First-principles data

| compound | system | functional | remark | shortest bond from adsorbate Mo to surface Ta [Å] |
|---|---|---|---|---|
| Mo(CO)6 adsorbed on bare θ-TaN(0001), ending in Ta | molecular adsorption, coverage 1.12 nm⁻² | rev-vdW-DF2 | partly dissociated, with a bond stretched by over 18%; the surface is metastable, as it has a lower form; at best metastable, as a reacted form is lower in r2SCAN+rVV10 | 2.70 |